Simulation summary

Neutral V(Sn) in TiSnSe₄ (space group P-3m1, trigonal) (24-atom cell, from the pure elements) was studied in rev-vdW-DF2 (remark: doubtful: it includes the strain energy of another functional's geometry), where its E_form equals 3.54 eV.
Neutral V(C) in ζ-Fe2N-type W₂C (24-atom cell, W-rich) was studied in PBEsol, where its E_form equals 0.36 eV.
A neutral Si vacancy (site 2 of 2) in GeSi5N8 (space group I-4) (28-atom cell, from the pure elements) was studied in SevenNet-0 (machine-learned potential), where its E_form equals 10.23 eV.
Within PET-OMat-S (machine-learned potential), neutral V(Si) in Ti₃MoSi₂C₆ (space group C2, monoclinic) (36-atom cell, from the pure elements) is found to have an E_form of 3.31 eV.
Neutral V(Sr) (site 1 of 2) in Sr₃Nb₂TiO₉ (space group P-3m1, trigonal) (30-atom cell, from the pure elements) was studied in PBEsol, where its E_form equals 3.14 eV.
Within PBEsol, neutral V(Si) (site 1 of 3) in ordered Si₁.₅Ge₁.₅N₄ (space group Pm, monoclinic) (28-atom cell, from the pure elements) is found to have an E_form of 11.79 eV.
Within r²SCAN, neutral V(Sb) (site 1 of 4) in In₅AlN₂Sb₄ (space group Pm, monoclinic) (24-atom cell, from the pure elements) is found to have an E_form of 1.77 eV.
Within MACE-MPA-0 (machine-learned potential), neutral V(Al) (site 4 of 5) in ordered Ga₀.₁₂₅Al₀.₈₇₅N (space group Pmm2, orthorhombic) (32-atom cell, from the pure elements) is found to have an E_form of 8.26 eV.
Neutral Bᵢ in CaB₆ (space group Pm-3m, cubic) (56-atom cell, B-rich) was studied in SevenNet-0 (machine-learned potential), where its E_form equals 1.59 eV.
Neutral V(Ge) (next to 1 Ge and 3 Si) in ordered Ge₀.₆₂₅Si₀.₃₇₅ (space group Pmm2, orthorhombic) (32-atom cell, Si-rich) was studied in PBEsol, where its E_form equals 3.38 eV.
Within r²SCAN, neutral V(Ti) in anatase TiO₂ (space group I4₁/amd, tetragonal) (30-atom cell, O-rich) (remark: doubtful: it includes the strain energy of another functional's geometry) is found to have an E_form of 6.91 eV.
Within r²SCAN, a neutral Al vacancy (next to 2 Al, 4 Ni and 4 Ru) in RuNiAl3 (space group I4mm) (25-atom cell, from the pure elements) (remark: doubtful: it includes the strain energy of another functional's geometry) is found to have an E_form of 3.43 eV.
Within PBEsol, neutral V(Mo) in ZrMoN₂ (space group P-6m2, hexagonal) (32-atom cell, from the pure elements) is found to have an E_form of 0.19 eV.
Within PBE, neutral Al(As) (next to 3 Al and 1 Ga) in InGaAlAs₃ (space group P3m1, trigonal) (24-atom cell, from the pure elements) (remark: doubtful) is found to have an E_form of 2.74 eV.
Neutral Al(In) in InAl₂P₃ (space group Imm2, orthorhombic) (30-atom cell, from the pure elements) was studied in MS2 (remark: doubtful: it includes the strain energy of another functional's geometry), where its E_form equals -1.04 eV.
Within MACE-MPA-0 (machine-learned potential), neutral V(N) in ZrNbCN (space group P4/mmm, tetragonal) (32-atom cell, from the pure elements) is found to have an E_form of 2.76 eV.
Within PBE, a neutral O vacancy (4-fold site) in LiBO2 (space group P21/c) (32-atom cell, from the pure elements) (remark: doubtful: it includes the strain energy of another functional's geometry) is found to have an E_form of 6.45 eV.
Within RPBE, neutral V(Sn) (site 4 of 4) in Pb₂Sn₄S₃Se₃ (space group Pm, monoclinic) (24-atom cell, from the pure elements) (remark: doubtful: it includes the strain energy of another functional's geometry) is found to have an E_form of 0.97 eV.
Within PBEsol, neutral V(Zn) (site 1 of 4) in CdZn₂S₃ (space group P3m1, trigonal) (36-atom cell, from the pure elements) (remark: doubtful: it includes the strain energy of another functional's geometry) is found to have an E_form of 4.14 eV.
A neutral Se vacancy in Pb2SeTe (space group P4mm) (32-atom cell, from the pure elements) was studied in LDA, where its E_form equals 2.21 eV.
Neutral V(B) in Ti₂BSn (space group P6₃/mmc, hexagonal) (32-atom cell, from the pure elements) was studied in PBEsol, where its E_form equals 1.99 eV.
Within PBEsol, neutral V(Al) (site 1 of 3) in ordered Ga₀.₅Al₀.₅P (space group P3m1, trigonal) (36-atom cell, from the pure elements) is found to have an E_form of 4.83 eV.
Neutral Ga(Sc) in ScGaAl₂O₆ (space group R3, rhombohedral) (40-atom cell, from the pure elements) was studied in MACE-MPA-0 (machine-learned potential), where its E_form equals 3.96 eV.
As measured, Si (Fd-3m) has a vacancy formation energy of 3.95 eV (single crystal, from unified metal diffusion and crystal growth defect data). Within MACE-MPA-0 (machine-learned potential), neutral V(Si) in Si (54-atom cell, from the pure elements) is found to have an E_form of 2.58 eV.
Neutral V(N) (site 2 of 4) in TiMoN₂ (space group P3m1, trigonal) (32-atom cell, from the pure elements) was studied in PBE, where its E_form equals 2.80 eV.
Within PET-OMat-S (machine-learned potential), a neutral Ti vacancy (site 1 of 3) in Ti3HfCN3 (space group R3m) (under +4.5% of biaxial strain in the (0001) plane, 32-atom cell, from the pure elements) is found to have an E_form of 3.14 eV.
Within PBEsol, a neutral N vacancy (next to 1 Al, 3 In and 2 Sc) in Sc2In3AlN6 (space group Pm) (24-atom cell, from the pure elements) is found to have an E_form of 2.59 eV.
Within PBEsol, neutral V(Si) (site 4 of 6) in Si₆C₅Ge (space group P1, triclinic) (24-atom cell, from the pure elements) is found to have an E_form of 0.97 eV.
Within vdW-DF-cx, neutral Mg(Cd) in ordered Mg₀.₅Cd₀.₅S (space group R-3m, rhombohedral) (28-atom cell, from the pure elements) is found to have an E_form of -1.95 eV.
Within PET-OMat-S (machine-learned potential), neutral Sb(As) in ordered InSb₀.₇₅As₀.₂₅ (space group P-43m, cubic) (32-atom cell, from the pure elements) is found to have an E_form of 0.16 eV.
Neutral V(S) in a sheet of WS₂ (under +1.2% of biaxial strain in its plane, 36-atom cell, W-rich) was studied in r²SCAN (remark: doubtful: it includes the strain energy of another functional's geometry), where its E_form equals 1.80 eV.
Neutral In(Al) (site 3 of 5) in InAl₅PAs₅ (space group Cm, monoclinic) (36-atom cell, from the pure elements) was studied in PBEsol, where its E_form equals 0.54 eV.